DFT results

PBEsol on r2SCAN geometries predicts that Al diffusion via vacancies in hexagonal Zr in P6$_3$/mmc (on Zr's site, paired with a vacancy of Zr) (remark: not checked against measurements) has a migration barrier (within the (001) plane) of 1.07 eV, a upper bound on the migration barrier (in all three dimensions) of 1.13 eV, a top of the highest hop in which the guest moves (above the lowest guest-vacancy pair) of 1.07 eV and a solute-vacancy binding energy (positive if they attract) of -0.01 eV.
LAK with a full core hole on r2SCAN geometries predicts that the O atom (of those within 4 Å) whose 1s level changes most at an O vacancy (charge 0) in amorphous In-Ga-Zn oxide (In:Ga:Zn = 5:1:3) (remark: such values missed their lab check; a learned potential made the glass; some sites may ionize in a larger cell; some sites aren't minima in HSE06) has an onset of the O K-edge absorption (where the cross-section reaches 0.25 Mb, with 1 eV broadening, calibrated to ZnO's measured peak, mean over 15 sites) of 531.64 eV, an onset of the O K-edge absorption (where the cross-section reaches 0.25 Mb, with 1 eV broadening, calibrated to ZnO's measured peak, lowest of 15 sites) of 530.99 eV, an onset of the O K-edge absorption (where the cross-section reaches 0.25 Mb, with 1 eV broadening, calibrated to ZnO's measured peak, highest of 15 sites) of 532.44 eV, a scatter (1σ) of the onset of the O K-edge absorption (over 15 sites) of 0.40 eV, a centroid of the O K-edge absorption (over 528 to 548 eV, with 1 eV broadening, calibrated to ZnO's measured peak, mean over 15 sites) of 538.40 eV and a centroid of the O K-edge absorption (over 528 to 548 eV, with 1 eV broadening, calibrated to ZnO's measured peak, lowest of 15 sites) of 537.96 eV.
optB88-vdW//rev-vdW-DF2 predicts that the reaction RuOF4(g) + 4/3 BH3(g) → Ru(s) + 4/3 BF3(g) + H2(g) + H2O(g) (remark: this method missed its lab check, putting depositions too far uphill) has an electronic reaction energy of -10.00 eV, a reaction free energy with each gas at 1 bar (200 °C) of -10.40 eV, a reaction free energy with each gas at 1 bar (300 °C) of -10.50 eV and a reaction free energy with each gas at 1 bar (400 °C) of -10.60 eV.
r2SCAN+rVV10 predicts that EtCOOH adsorbed on α-quartz SiO2(0001) with 9.7 geminal silanols per nm² (coverage 0.70 per nm², intact) has a net Bader charge on the adsorbate of 0.02 e and a vacuum level shift on adsorption of -0.67 eV.
rev-vdW-DF2 predicts that a single magnesium atom substituted into the rhodium lattice 2.2 Å beneath the (111) face has a height of Mg above the clean surface's top atoms of -2.14 Å, a displacement of Mg from the lattice site of 0.01 Å, a distance from Mg to the nearest Rh of 2.66 Å, a Bader charge of Mg of 1.53 e and a largest displacement of a host atom of 0.02 Å.
PBE0-D3(BJ) gives the gas-phase reaction SbH2(NEt2) → SbH2 + NEt2 a Sb-N distance to the leaving ligand in the reactant of 2.036 Å, a total Wiberg-Mayer bond order to the leaving ligand of 0.88, a relaxed force constant of the bond that breaks of 246 N/m, a Bader charge on the leaving ligand in the reactant of -0.50 e and an electronic dissociation energy to unrelaxed fragments of 215 kJ/mol.
rev-vdW-DF2 gives the reaction Mo(N(CH3)2)2* + H* → Mo(N(CH3)2)* + HN(CH3)2* on Mo(111) (remark: this method puts whole depositions too far uphill) a reaction energy (each species adsorbed separately) of 0.69 eV.
r2SCAN+rVV10 gives an S atom (bonded to H and C, and to Cu of the surface) of intact adsorbed MeSH on clean (111) surface of copper (coverage 1.14 per nm²) a bond length S-H of 1.35 Å, a bond length S-C of 1.82 Å, a bond length S-Cu (to the surface) of 2.31 Å and a height above the adsorbate-free surface's top heavy atom of 2.4 Å.
r2SCAN gives hydrogen interstitial (H_i) in a-In-Ga-Zn-O with In:Ga:Zn = 1:3:6 (charge -1, as a hydroxyl whose O is bonded to Zn at 1.96 Å, Zn at 1.96 Å, with the next O 1.85 Å from H) (remark: a learned potential made the glass; this method's wavenumbers just missed their lab check) a harmonic O-H stretch wavenumber of 3525 cm-1, a O-H bond length of 0.974 Å and a Bader charge of H of 0.57 e.
r2SCAN+rVV10 predicts that the reaction O-H* + InMe3 → O-InMe2* + CH4 (first ligand exchange) on hydroxyl-covered α-Al$_2$O$_3$(0001) surface bearing 15.3 bridging OH groups nm⁻² (1.37 nm² cell) has a H-C distance at the transition state (a bond that the reaction forms) of 1.48 Å, a In-O distance at the transition state (a bond that the reaction forms) of 2.32 Å, a O-H distance at the transition state (a bond that the reaction breaks) of 1.18 Å, a In-C distance at the transition state (a bond that the reaction breaks) of 2.47 Å and a lower bound on the transition state's imaginary frequency of 1183 cm-1.
vdW-DF2 gives Ti(OiPr)4 adsorbed on bare NiSi(010), in the setting Pnma, whose b is the shortest axis (coverage 0.44 per nm², intact) (remark: partly dissociated, with a bond stretched by over 18%; the thin slab distorts; the surface is metastable, as it has a lower form) a shortest bond from adsorbate Ti to surface Si of 2.62 Å.
HSE06 predicts that As in an interstitial position ($\mathrm{As_{i}}$) in zinc-blende ZnSe (remark: a lower state may be missing; the guest may have taken a host atom's site; the host's gap may be too narrow; this method missed its lab check) has a transition level above valence band (+3/+1) of 0.32 eV and a transition level below conduction band (+3/+1) of 2.10 eV.
ωB97M-V/SMD//B3LYP-D4 gives Si(OH)F$_2$–OSiH$_3$ + H2O (aqueous Si–O cleavage assisted by H$_2$SO$_4$, SiO$_2$ cluster model) (3 further explicit waters, etchant at 1 mol/L, its parts already together, associative path) (remark: this method missed its lab check; the change with temperature is unreliable) a Gibbs energy barrier at 80 °C (largest rise from the reactants or any minimum reached first) of 62.7 kJ/mol, a log10 of the Eyring rate per bond in s⁻¹ (80 °C, 1 mol/L of preassociated etchant) of 3.6, a Gibbs energy barrier at 160 °C (largest rise from the reactants or any minimum reached first) of 79.3 kJ/mol and a log10 of the Eyring rate per bond in s⁻¹ (160 °C, 1 mol/L of preassociated etchant) of 3.4.
r2SCAN predicts that a C substitutional on O (CO) in beta-Ga$_2$O$_3$ (on the O site with 3 Ga neighbours at a mean 1.87 Å, net spin 1 μB at charge +1 and 0 μB at charge 0) (remark: one charge is never the lowest (negative U); the host also self-traps holes; such energies were too low in their lab check) has a vertical photoionization energy (hole release from charge +1) of 2.47 eV.
transition-state theory on optB88-vdW//r2SCAN+rVV10 predicts that the reaction Hf(OtBu)4 → Hf(OtBu)3* + OtBu* (Hf(OtBu)4 = tetrakis(tert-butoxo)hafnium) at a full inhibitor layer of pyridine (bound by pyridine → C5H4N* + ½ H2; 4.7 per nm²), less one molecule per cell, on bare tungsten(110) (1.48 nm² cell, gas at 10 Pa) (remark: not checked against measurements; from a constrained structure, not a true saddle; the inhibitors move aside, over an unknown barrier; with estimated vibrations) has a log10 of the rate constant of the reaction from the adsorbed state in s⁻¹ (250 °C) of -25.9.
HSE06 on r2SCAN+rVV10 geometries predicts that O_N at the 180° domain wall parallel to (21$\bar{3}$0) in hexagonal wurtzite GaN (an IDB* with a kink every 2½ cells, whose step moves those kinks, charge +1, one defect per 87 Å² of wall) (remark: not checked against measurements; uncorrected for its images' field, which can attract the wall) has a binding energy to the wall (positive if they attract) of 0.198 eV and a size of its energy difference between the two domains of 0.000 eV.